- O2 at the S site of a free-standing CdI2-type (1T) ZrS2 monolayer: HSE06 (remark: the same atoms are lower as another defect; a lower bound, as the guest's own compounds aren't counted; not checked against measurements) formation energy when neutral (Zr-rich, with O from O2 gas) -6.04 eV, formation energy when neutral (S-rich, with O from O2 gas) -3.39 eV
- C on Se's site in free-standing monolayer InSe: HSE06 (remark: a lower bound, as the guest's own compounds aren't counted; not checked against measurements) formation energy when neutral (In-rich, with C from graphite) 3.83 eV, formation energy when neutral (Se-rich, with C from graphite) 5.12 eV